First-principles data

orthorhombic TaRuPtPd intermetallic (Pmmm, orthorhombic); DFT-HSE06; calculated Eg 0.00 eV